When a (11-20)-oriented surface of aluminum arsenate (AlAsO4) in P-62c is calculated with r²SCAN+rVV10, the surface energy is 0.1 J m⁻².
We ran DFT (r2SCAN) on Ta6AlBi(100) in F4_132 and found that its surface energy is 2.1 J m⁻².
We ran DFT (r2SCAN) on a (10-10)-oriented surface of silver gallium sulfide (AgGaS2) in P3m1 (remark: may be polar) and found that its surface energy is 0.3 J m⁻².
We ran DFT (r2SCAN) on Ni4Pd3Cu(102) in P4mm and found that its surface energy is 1.9 J m⁻².
We ran DFT (r2SCAN) on TiC6(0001) in R-3m and found that its surface energy is 0.9 J m⁻².
When the (10-12) surface of Fe5Si3 in P63/mcm is calculated with DFT (r2SCAN), the surface energy is 1.8 J m⁻².
We ran DFT (r2SCAN) on Ni8Ga7Ge(2-1-16) in R3 (NM calculation) and found that its surface energy is 1.6 J m⁻².
We ran DFT (r2SCAN) on Be3SiB2(011) in Pnma and found that its surface energy is 1.4 J m⁻².